Simulation summary

* P213 CoSi(111) on R-3m SmSI(0001): r2SCAN+rVV10 with HSE06 band edges (remark: this method failed a lab check: a barrier's change between two metals on one substrate; 4f levels left out) electron injection barrier 0.45 eV, hole injection barrier 2.73 eV
* Ga0.7Y0.3O1.5/GaAs heterojunction: r2SCAN with hybrid band edges (remark: a learned potential made the glass; this method failed its lab check) Ec(Ga0.7Y0.3O1.5) - Ec(GaAs) 0.783 eV, Ev(GaAs) - Ev(Ga0.7Y0.3O1.5) 3.196 eV
* Y0.8La0.2O1.5/4H-SiC heterojunction: r2SCAN with hybrid band edges (remark: a learned potential made the glass; this method failed a lab check: barrier for electrons) Ec(Y0.8La0.2O1.5) - Ec(4H-SiC) 0.131 eV
* Nb3Au on 4H-SiC(000-1): r2SCAN with HSE06 band edges (remark: this method failed its lab check) electron injection barrier 1.27 eV, hole injection barrier 1.87 eV